trigonal HgZn₃S₃Se (space group P3m1) by LDA (remark: doubtful: it includes the strain energy of another functional's geometry) -> ΔHf -0.66 eV per atom
La3AuGa3Ge2 (space group P-62m) by vdW-DF2 (remark: doubtful: it includes the strain energy of another functional's geometry) -> ΔHf -0.52 eV per atom
IrSbP (space group P21/c) by GGA-PBEsol -> ΔHf -0.61 eV per atom
Ag2AlGaTe4 (space group Pc) by HSE (remark: doubtful: it includes the strain energy of another functional's geometry) -> ΔHf -0.37 eV per atom
orthorhombic BeZnTe₂ (space group Pna2₁) by rSCAN (remark: doubtful: it includes the strain energy of another functional's geometry) -> ΔHf -0.50 eV per atom
trigonal PtCu₂Al₂ (space group P3m1) by r²SCAN -> ΔHf -0.49 eV per atom
monoclinic ZnCoTe₂O₆ (space group P2₁/c) by N12 -> ΔHf -1.02 eV per atom
monoclinic Hf₃Ti₂S₅Se₅ (space group Cm), 2D slab, 1L by PET-MAD-S 1.6 (machine-learned potential) (remark: doubtful: it includes the strain energy of another functional's geometry) -> ΔHf -1.54 eV per atom